At the HSE06 on HSE06+D3(BJ) geometries level, a W atom (bonded to 5 Se at 2.47 to 2.54 Å; 3.0 Å from the defect's centre; 2.9 Å into the monolayer WSe2 from the other interface) at a Se vacancy with added 2 F (charge -2; 1.2 Å into the monolayer WSe2 from the interface) in a stack of a-HfO₂ on monolayer WSe₂ (remark: one small model of the interface) shows an intrinsic-atomic-orbital (IAO) charge of W (ground state) of 0.21 e.